NbAl3 [I4/mmm, No. 139], vacancy-assisted scandium migration, Al-site species + V_Al pair, chemical-potential range cut off by elemental precipitation or spontaneous vacancies, stability against other compounds not imposed by optB86b-vdW on r2SCAN geometries (remark: the same calculation in r2SCAN missed its lab check; diffusion in real samples may be far faster) -> activation energy for diffusion including vacancy formation in the niobium-rich limit 2.76 eV, activation energy for diffusion including vacancy formation in the aluminum-rich limit 3.32 eV
TiSi2 [Cmcm, No. 63], vacancy-assisted beryllium migration, replacing silicon, paired with a silicon vacancy, axes a < c < b, rich limits from the pure elements or spontaneous vacancy formation, competing compounds not considered by r2SCAN (remark: this method missed its lab check; diffusion in real samples may be far faster) -> activation energy for diffusion including vacancy formation in the titanium-rich limit 1.43 eV, activation energy for diffusion including vacancy formation in the silicon-rich limit 2.13 eV
WC [P-6m2, No. 187], vacancy-assisted cadmium migration, C-site species + V_C pair, chemical-potential range cut off by elemental precipitation or spontaneous vacancies, stability against other compounds not imposed by PBEsol on r2SCAN geometries (remark: the same calculation in r2SCAN missed its lab check; an upper bound; diffusion in real samples may be far faster) -> activation energy for diffusion including vacancy formation in the tungsten-rich limit 4.58 eV, activation energy for diffusion including vacancy formation in the carbon-rich limit 5.07 eV
ZrC [Fm-3m, No. 225], vacancy-assisted cadmium migration, Zr-site species + V_Zr pair, chemical-potential range cut off by elemental precipitation or spontaneous vacancies, stability against other compounds not imposed by optB86b-vdW on r2SCAN geometries (remark: the same calculation in r2SCAN missed its lab check; an upper bound; a lower path may be missing; diffusion in real samples may be far faster) -> activation energy for diffusion including vacancy formation in the zirconium-rich limit 9.46 eV, activation energy for diffusion including vacancy formation in the carbon-rich limit 8.27 eV
Mo3Al [Pm-3n, No. 223], vacancy-assisted vanadium migration, Mo-site species + V_Mo pair, chemical-potential range cut off by elemental precipitation or spontaneous vacancies, stability against other compounds not imposed by RPBE on r2SCAN geometries (remark: the same calculation in r2SCAN missed its lab check; an upper bound; diffusion in real samples may be far faster) -> activation energy for diffusion including vacancy formation in the molybdenum-rich limit 6.13 eV, activation energy for diffusion including vacancy formation in the aluminum-rich limit 5.82 eV
RuTi [Pm-3m, No. 221], vacancy-assisted nickel migration, Ti-site species + V_Ti pair, chemical-potential range cut off by elemental precipitation or spontaneous vacancies, stability against other compounds not imposed by RPBE on r2SCAN geometries (remark: the same calculation in r2SCAN missed its lab check; an upper bound; diffusion in real samples may be far faster) -> activation energy for diffusion including vacancy formation in the ruthenium-rich limit 4.51 eV, activation energy for diffusion including vacancy formation in the titanium-rich limit 5.99 eV
NbN [P-6m2, No. 187], vacancy-assisted palladium migration, N-site species + V_N pair, chemical-potential range cut off by elemental precipitation or spontaneous vacancies, stability against other compounds not imposed by PBEsol on r2SCAN geometries (remark: the same calculation in r2SCAN missed its lab check; an upper bound; diffusion in real samples may be far faster) -> activation energy for diffusion including vacancy formation in the niobium-rich limit 4.23 eV, activation energy for diffusion including vacancy formation in the nitrogen-rich limit 6.89 eV
V2N [P-31m, No. 162], vacancy-assisted germanium migration, at a V lattice site with a paired V vacancy, rich limits bounded by the pure elements or by spontaneously forming vacancies, no competing compounds included by optB86b-vdW on r2SCAN geometries (remark: the same calculation in r2SCAN missed its lab check; diffusion in real samples may be far faster) -> activation energy for diffusion including vacancy formation in the vanadium-rich limit 5.07 eV, activation energy for diffusion including vacancy formation in the nitrogen-rich limit 3.43 eV
Ru2Al3 [I4/mmm, No. 139], vacancy-assisted tantalum migration, from Ta_Ru plus V_Ru, ground-state pair has Ta moved to the Al sublattice, rich-limit chemical potentials from the elements or vanishing vacancy formation energy, competing compounds neglected by RPBE on r2SCAN geometries (remark: the same calculation in r2SCAN missed its lab check; an upper bound; diffusion in real samples may be far faster) -> activation energy for diffusion including vacancy formation in the ruthenium-rich limit 5.21 eV, activation energy for diffusion including vacancy formation in the aluminum-rich limit 3.52 eV
RuAl [Pm-3m, No. 221], vacancy-mediated ruthenium self-diffusion, self-diffusion, μ limits set by elemental reference phases or by vacancy formation energy reaching zero, no competing compounds included by RPBE on r2SCAN geometries (remark: the same calculation in r2SCAN missed its lab check; diffusion in real samples may be far faster) -> activation energy for diffusion including vacancy formation in the ruthenium-rich limit 3.63 eV, activation energy for diffusion including vacancy formation in the aluminum-rich limit 2.36 eV
VN [P-6m2, No. 187], vacancy-assisted iron migration, N-site species + V_N pair, chemical-potential range cut off by elemental precipitation or spontaneous vacancies, stability against other compounds not imposed by RPBE on r2SCAN geometries (remark: the same calculation in r2SCAN missed its lab check; an upper bound; diffusion in real samples may be far faster) -> activation energy for diffusion including vacancy formation in the vanadium-rich limit 2.80 eV, activation energy for diffusion including vacancy formation in the nitrogen-rich limit 4.74 eV
Ti2N [P42/mnm], Fe migration by the vacancy mechanism, on Ti's site, paired with a vacancy of Ti, rich limits set by the pure elements or spontaneous vacancies, ignoring other compounds by optB86b-vdW on r2SCAN geometries (remark: the same calculation in r2SCAN missed its lab check; diffusion in real samples may be far faster) -> activation energy for diffusion including vacancy formation in the titanium-rich limit 5.74 eV, activation energy for diffusion including vacancy formation in the nitrogen-rich limit 3.56 eV
NbSi2 [P6222, No. 180], vacancy-assisted palladium migration, Si-site species + V_Si pair, chemical-potential range cut off by elemental precipitation or spontaneous vacancies, stability against other compounds not imposed by PBEsol on r2SCAN geometries (remark: the same calculation in r2SCAN missed its lab check; diffusion in real samples may be far faster) -> activation energy for diffusion including vacancy formation in the niobium-rich limit 2.43 eV, activation energy for diffusion including vacancy formation in the silicon-rich limit 3.42 eV
Nb2N [P-31m, No. 162], vacancy-assisted platinum migration, Nb-site species + V_Nb pair, chemical-potential range cut off by elemental precipitation or spontaneous vacancies, stability against other compounds not imposed by r2SCAN (remark: this method missed its lab check; diffusion in real samples may be far faster) -> activation energy for diffusion including vacancy formation in the niobium-rich limit 5.78 eV, activation energy for diffusion including vacancy formation in the nitrogen-rich limit 4.20 eV
Ag [Fm-3m, No. 225], vacancy-assisted bismuth migration, substituting for Ag, as a complex with a vacant Ag site by r2SCAN (remark: this method missed its lab check on differences between solutes) -> activation energy for diffusion including vacancy formation, thermal equilibrium vacancies 1.23 eV, extrinsic diffusion activation energy (fixed vacancy concentration) 0.39 eV
Al [Fm-3m], Ca migration by the vacancy mechanism, on Al's site, paired with a vacancy of Al by optB86b-vdW on r2SCAN geometries (remark: the same calculation in r2SCAN missed its lab check on differences between solutes) -> activation energy for diffusion including vacancy formation, thermal equilibrium vacancies 0.86 eV, extrinsic diffusion activation energy (fixed vacancy concentration) 0.33 eV
Ta2N [P-31m, No. 162], vacancy-assisted chromium migration, Ta-site species + V_Ta pair, chemical-potential range cut off by elemental precipitation or spontaneous vacancies, stability against other compounds not imposed by RPBE on r2SCAN geometries (remark: the same calculation in r2SCAN missed its lab check; diffusion in real samples may be far faster) -> activation energy for diffusion including vacancy formation in the tantalum-rich limit 4.79 eV, activation energy for diffusion including vacancy formation in the nitrogen-rich limit 3.61 eV
RuSi [Pm-3m, No. 221], vacancy-mediated ruthenium self-diffusion, self-diffusion, μ limits set by elemental reference phases or by vacancy formation energy reaching zero, no competing compounds included by r2SCAN (remark: this method missed its lab check; sensitive to the numerical settings; diffusion in real samples may be far faster) -> activation energy for diffusion including vacancy formation in the ruthenium-rich limit 5.13 eV, activation energy for diffusion including vacancy formation in the silicon-rich limit 4.86 eV
RhSi [Pnma, No. 62], vacancy-assisted chromium migration, Rh-site species + V_Rh pair, cell setting b < a < c, chemical-potential range cut off by elemental precipitation or spontaneous vacancies, stability against other compounds not imposed by RPBE on r2SCAN geometries (remark: the same calculation in r2SCAN missed its lab check; an upper bound; diffusion in real samples may be far faster) -> activation energy for diffusion including vacancy formation in the rhodium-rich limit 5.24 eV, activation energy for diffusion including vacancy formation in the silicon-rich limit 3.66 eV
Ta [Im-3m, No. 229], vacancy-assisted yttrium migration, substituting for Ta, as a complex with a vacant Ta site by optB86b-vdW on r2SCAN geometries (remark: the same calculation in r2SCAN missed its lab check on differences between solutes; may not be converged with the cell's size) -> activation energy for diffusion including vacancy formation, thermal equilibrium vacancies 3.15 eV, extrinsic diffusion activation energy (fixed vacancy concentration) -0.03 eV
OsAl [Pm-3m, No. 221], vacancy-assisted molybdenum migration, from Mo_Os plus V_Os, ground-state pair has Mo moved to the Al sublattice, rich-limit chemical potentials from the elements or vanishing vacancy formation energy, competing compounds neglected by r2SCAN (remark: this method missed its lab check; an upper bound; diffusion in real samples may be far faster) -> activation energy for diffusion including vacancy formation in the osmium-rich limit 4.09 eV, activation energy for diffusion including vacancy formation in the aluminum-rich limit 3.21 eV
NiAl [Pm-3m], Sc migration by the vacancy mechanism, on Al's site, paired with a vacancy of Al, rich limits set by the pure elements or spontaneous vacancies, ignoring other compounds by r2SCAN (remark: this method missed its lab check; an upper bound; diffusion in real samples may be far faster) -> activation energy for diffusion including vacancy formation in the nickel-rich limit 2.84 eV, activation energy for diffusion including vacancy formation in the aluminum-rich limit 3.89 eV
HfC [Fm-3m], Sb migration by the vacancy mechanism, on Hf's site, paired with a vacancy of Hf, rich limits set by the pure elements or spontaneous vacancies, ignoring other compounds by r2SCAN (remark: this method missed its lab check; a lower path may be missing; diffusion in real samples may be far faster) -> activation energy for diffusion including vacancy formation in the hafnium-rich limit 11.68 eV, activation energy for diffusion including vacancy formation in the carbon-rich limit 10.23 eV
TiN [Fm-3m, No. 225], vacancy-assisted antimony migration, N-site species + V_N pair, chemical-potential range cut off by elemental precipitation or spontaneous vacancies, stability against other compounds not imposed by r2SCAN (remark: this method missed its lab check; diffusion in real samples may be far faster) -> activation energy for diffusion including vacancy formation in the titanium-rich limit 2.86 eV, activation energy for diffusion including vacancy formation in the nitrogen-rich limit 5.07 eV